Calculated properties

We ran r2SCAN+rVV10 on rev-vdW-DF2 geometries on an ordered monolayer of the phosphonic acid C18H39O3P (R-PO(OH)2 → RPO3H* + ½ H2, R = octadecyl) on clean Co(0001) single-crystal surface (grafting density 3.17 molecules/nm², 1 per simulation cell) (remark: not checked against measurements; uncertain by about 0.2 μB) and found that its change in the ferromagnetic slab's spin moment on coating is 0.4 μB per molecule.
When an ordered monolayer of the thiol C11H22S (R-SH → RS* + ½ H2, R = undec-10-enyl) on clean Ni(111) single-crystal surface (grafting density 5.5 molecules/nm², 2 per simulation cell) is calculated with rev-vdW-DF2 (remark: not checked against measurements; uncertain by about 0.2 μB), the change in the ferromagnetic slab's spin moment on coating is -0.3 μB per molecule.